- rhombohedral CsLuTe2 [R-3m]: DFT-PBEsol calculated Eg 1.1 eV
- zinc-blende BeSe [F-43m]: evGW0@r2SCAN calculated Eg 4.1 eV [experiment: band gap 4.0 eV]
- monoclinic ZnTiF6 [C2/m]: DD-RSH-CAM calculated Eg 11.2 eV
- orthorhombic Zn4Se3Te [Pmm2], +3.6% shear strain between [100] and [001]: DFT (LDA) calculated Eg 1.0 eV
- orthorhombic Hf2ZrAl3 [Cmmm]: DFT (r2SCAN) calculated Eg 0.0 eV
- monoclinic SrHfO3 [C2/m]: rev-vdW-DF2 calculated Eg 3.7 eV [experiment: SrHfO3 (cubic perovskite, Pm-3m): band gap 6.1 eV]
- rhombohedral SrAu2Zn [R-3m], on the lattice of SrRh2Zn: WC calculated Eg 0.0 eV
- monoclinic CaZn2Bi2 [C2/m]: hybrid DFT (HSE06) calculated Eg 0.0 eV
- monoclinic Hf2TeSe3 [Cm]: HSEsol calculated Eg 0.4 eV
- CsRbHgGeSe4 [I-4]: hybrid DFT (HSE06) calculated Eg 1.9 eV
- cubic C [Fd-3m], -1.5% uniaxial strain along [110], other dimensions held: DFT-PBEsol calculated Eg 3.9 eV [experiment: unstrained C (diamond, Fd-3m): band gap 5.47 eV (300 K)]
- NbIrZn [P-6m2]: hybrid DFT (HSE06) calculated Eg 0.0 eV